Calculated properties

Crystal & Symmetry & Case & Functional & Result \\
\hline
Ta$_4$ReTe$_{10}$ (tantalum rhenium telluride) & Cm & under biaxial strain of +2% in the (001) plane & r²SCAN+rVV10 & density of states within about 0.4 eV of the Fermi level 0.478 states/eV per atom; energy relative to the unstrained cell 5.458 meV/atom; mean in-plane stress, positive in tension 1.596 GPa \\
V$_3$IrRh intermetallic & Cmmm & - & DFT-PBEsol & density of states within about 0.4 eV of the Fermi level 1.004 states/eV per atom \\